Q: What does r2SCAN ΔSCF on r2SCAN+rVV10 geometries give for a C atom (bonded to H and 2 C) of intact adsorbed acetylacetone (enol) on monoclinic HfO2(001) after fluorination, with 7.6 F atoms/nm² in bridge sites (adsorbate coverage of 0.95 per nm²) (remark: not checked against measurements; one of several forms of this termination; the surface is metastable, as it has a lower form)?
A: The ΔBE(C 1s) vs. C bonded to H and 2 C in Hacac(g) is 0.63 eV, the initial-state part of the C 1s shift (relative to C bonded to H and 2 C in gaseous Hacac) is 1.62 eV and the final-state (screening) part of the C 1s shift (relative to C bonded to H and 2 C in gaseous Hacac) is -0.99 eV.

Q: What does PBEsol ΔSCF on r2SCAN+rVV10 geometries give for a C atom (in a molecule with no bond to the surface; bonded to N and 2 C; C-N 1.35 Å, C-C 1.39 to 1.41 Å) of intact adsorbed benzotriazole on β-Si3N4 (0001) with surface densities of 6.0 nm⁻² for NH2 and 6.0 nm⁻² for NH (adsorbate coverage of 0.67 per nm²) (remark: not checked against measurements)?
A: The core-level C 1s binding-energy shift (relative to C bonded to N and 2 C in gaseous benzotriazole, 1.36, 1.39 and 1.41 Å from its heavy neighbours) is -1.80 eV.

Q: What does PBEsol ΔSCF on r2SCAN+rVV10 geometries give for a C atom (in a molecule with no bond to the surface; bonded to 2 O and C) of intact adsorbed EtCOOH on hydroxylated (0001) surface of α-Al2O3 with a bridging OH density of 15.3 nm⁻² (adsorbate coverage of 0.73 per nm²) (remark: not checked against measurements; less sure, as electrons probably drifted into a level that the hole pulls down)?
A: The ΔBE C 1s (ref. C bonded to 2 O and C in gas-phase EtCOOH) is -1.56 eV.

Q: What does HSE06 ΔSCF on r2SCAN+rVV10 geometries give for a C atom (in C4H8O; bonded to 2 H and 2 C; one of 2 alike) of reacted butanal (inserted into a surface Si-O bond) on dehydrated amorphous SiO2 with strained, exposed Si sites and 1.4 free OH/nm² (adsorbate coverage of 0.69 per nm²) (remark: not checked against measurements; one small patch, and a learned potential made the glass; the surface is metastable, as it has a lower form; other products may be lower)?
A: The core-level C 1s binding-energy shift (relative to C bonded to 2 H and 2 C in gaseous butanal, a mean over 2 such atoms) is -0.71 eV.